First-principles data

[r2SCAN molecular dynamics] H-terminated Si(100)-(2×1) (initially one H per dimer atom) with 1.7 H atoms per nm² replaced by I, recoil ejection of SiI from the surface, kick along the outward normal to the group SiI as a whole, which has 3 Si-Si bonds to the surface and whose Si lies 2.28 Å below the highest atom, 1.18 nm² cell at 0 K, one trajectory after a recoil of 31.24 eV, the departing fragment being the kicked atoms with any ligands that hung on them, less any that have broken away: decelerating force on the departing fragment at 62.64 fs = 1.61 eV/Å, decelerating force on the departing fragment at 72.18 fs = 1.40 eV/Å